First-principles data

We ran revPBE on a neutral Al-site vacancy (6-fold site) in theta-Al₂O₃ (Al-rich limit, 30-atom supercell) (remark: doubtful: it includes the strain energy of another functional's geometry) and found that its formation energy is 11.80 eV. We ran DFT-PBEsol on a neutral Sb vacancy (site 5 of 6) in InGa3Al2Sb6 (space group P3m1) (36-atom cell, from the pure elements) (remark: doubtful) and found that its formation energy is 2.91 eV. When a neutral Nb-on-Ti antisite defect in TiNbCuAl₅ (space group #123) (32-atom supercell, referenced to the pure elements) is calculated with DFT-r2SCAN, the formation energy is -0.05 eV. We ran PBE+D3(BJ) on a neutral Mg vacancy in rutile MgF2 (space group P42/mnm) (24-atom cell, F-rich) and found that its formation energy is 1.77 eV.